First-principles data

[r2SCAN+rVV10] O3-RhNaO2, Pt-for-Rh substitution (Pt_Rh), (0001)-oriented, in-plane biaxial strain of +0.75%, 1 of 7 sites doped: net spin moment of the cell = 1 μB, largest spin moment on one atom = 0.554 μB
[GGA-PBEsol] Mo4TeS3Se4, ultrathin sheet (remark: doubtful): electron affinity = 3.69 eV
[GGA-PBEsol] Pt3Se2Te4 in Cm, Bi substituting for Te (site 1 of 4), 8.33% Bi: density of states within about 0.4 eV of the Fermi level = 0.344 states/eV per atom
[r²SCAN] Mg4PBr5 in P-62m, (10-10) face, 13.6-Å-thick slab: mean distance to the nearest neighbour = 2.540 Å, distance between the film's outermost nuclei = 11.64 Å, shortest distance between two atoms = 2.413 Å
[GFN1-xTB (tight binding)] Ga4SbAs2P in P-42m: bulk modulus = 59 GPa
[r²SCAN] WNbSe2Te2 in P3m1, In-for-W substitution (In_W), 1 in every 4 substituted: density of states within about 0.4 eV of the Fermi level = 0.654 states/eV per atom
[GGA-PBE] In3Al5N4P4 in Cm: mean distance from In to its 2 nearest neighbours = 2.219 Å, mean distance from Al to its 2 nearest neighbours = 1.987 Å
[PBEsol+D3] thortveitite-type indium digermanate, (110) face, 16.0-Å-thick slab: electron affinity = 5.89 eV
[HSE] magnesium silicon arsenide, (11-20)-cut slab, around 10 Å in thickness, indices relative to the ordered structure's axes, outermost As exchanged for Bi: calculated smallest direct gap = 0.745 eV
[SevenNet-l3i5 (machine-learned potential)] Ga2AlAs2Sb in Pmn21, (100) surface, 4.1 Å film: surface energy = 0.46 J/m2
[GGA-PBEsol] TiZrHf2N4 in P2/m, neutral vacant Hf site (Va_Hf) (site 2 of 2), simulation box of 32 atoms: mean outward shift of the defect site's first shell of neighbours = 0.103 Å, largest shift of a host atom = 0.125 Å
[GGA-PBE] boron monoarsenide in P-6m2, ultrathin sheet, 3 layers thick: ionization energy = 4.89 eV
[r²SCAN] Nb2Ta2HfC5 in Cm: density of states within about 0.4 eV of the Fermi level = 0.301 states/eV per atom
[LDA] AlGaO3 in R-3, Zn-for-Al substitution (Zn_Al), 25% Zn-doped: net spin moment of the cell = 1 μB, largest spin moment on one atom = 0.144 μB
[r²SCAN] Ta4LiNa3O12 in R32: calculated band gap = 3.38 eV
[GGA-PBEsol] TaPtAl2 in Pmc21, (010) surface, 5.7 Å film: surface energy = 2.45 J/m2
[vdW-DF-cx] Sn2Hf2Se7S in Cm (remark: doubtful: it includes the strain energy of another functional's geometry): formation energy = -0.93 eV/atom
[GGA-PBEsol] CuCo in P2/m, (001) face, 14.2-Å-thick slab: calculated band gap = 0.00 eV
[GGA-PBEsol] GaAlP2 in P4/mmm: density of states within about 0.4 eV of the Fermi level = 0.412 states/eV per atom
[GGA-PBEsol] orthorhombic tridymite (silicon(IV) oxide) in C222_1, Al-for-Si substitution (Al_Si), 1 in every 12 substituted: lattice constant a = 5.074 Å, lattice constant b = 8.888 Å, lattice constant c = 8.492 Å, mean distance from the doped site to its 4 nearest neighbours = 1.737 Å, change in volume per atom = 4.364 %
[HSE] ZnMgF4 in P-42_1m, (100) face, 9.5-Å-thick slab: ionization energy = 10.62 eV
[LDA (VWN)] nickel in Fm-3m, (111) face, 8.1-Å-thick slab: density of states within about 0.2 eV of the Fermi level = 1.906 states/eV per atom, spin polarisation near the Fermi level = -81.15 %, largest spin moment on one atom = 0.697 μB
[GGA-PBEsol] epsilon-Ag3Sn in Pmmn, Sb substituting for Sn, 25% Sb: density of states within about 0.4 eV of the Fermi level = 0.252 states/eV per atom
[PET-OMat-S (machine-learned potential)] HfMg in P-6m2, (11-20) surface, 7.6 Å film: surface energy = 1.20 J/m2